- interstitial Ti near the interface of SiO2 on Si(001) (model 2), 1.0 Å into the Si from interface 1, bonded to 3 O + 1 Si at charge +2, bonded to 3 O + 1 Si at charge -1: HSE06 (remark: one site in one model; a metastable level) thermodynamic transition level ε(0/-1) relative to the valence band maximum of amorphous SiO2 4.50 eV, (0/-1) charge transition level below the CBM of amorphous SiO2 2.97 eV